N DB (two Si backbonds) + H near the Si4O5N2/Si(001) interface, depth in a-Si4O5N2 = 4.5 Å, relative to interface 2 / HSE06 (remark: one site in one model; a lower structure may be missing; not checked against measurements) / binding energy (positive if bound) relative to interstitial H 4.3 Å into the amorphous Si4O5N2 (Fermi level at the VBM of Si) 3.09 eV / binding energy (positive if bound) relative to interstitial H 4.3 Å into the amorphous Si4O5N2 (Fermi level at mid-gap of Si) 3.09 eV / binding energy (positive if bound) relative to interstitial H 4.3 Å into the amorphous Si4O5N2 (Fermi level at the CBM of Si) 2.03 eV